{"formula": "HBr-dosed m-HfO₂(-111), initially clean, at an uptake of 1.5 HBr nm⁻²", "case": "1.31 nm² surface cell", "xc": "r2SCAN+rVV10", "remark": "from a provisional projection", "mean ICOHP for Br-Hf pairs where the added Br binds to 1 Hf [eV]": -3.24, "avg. Br-Hf bond order from ICOBI, added Br on 1 Hf": 0.56}